Computed values

formula  system  functional  remark  calculated thin-slab bandgap (before the etch step, surface states included) [eV]  HOMO level of the slab before the etch step (E_vac = 0) [eV]  energy of the lowest unoccupied state of the initial slab, referenced to vacuum [eV]  calculated band gap of the thin slab at the transition state, including surface states [eV]  calculated thin-slab band gap including surface states with the products adsorbed [eV]
non-crystalline SiO2 bearing 4.1 fluorine atoms per nm²  etch step (*O)2SiF2 + CH3F(g) → (*O)SiF3 + *OCH3 (CH3F breaking the Si-O back bond; once the site has reacted with 1 HF), reacting Si: initial d(Si-F) = 1.56, 1.57 Å, d(Si-O) = 1.60, 1.60 Å, 1.60 Å bond broken, 1.45 nm² supercell  HSE06-D3(BJ)//r2SCAN+rVV10  one edge is a state of the slab's back; one patch of a glass that a learned potential made; one site of one small amorphous model; the surface is metastable, as it has a lower form  7.67  -9.83  -2.16  4.45  7.26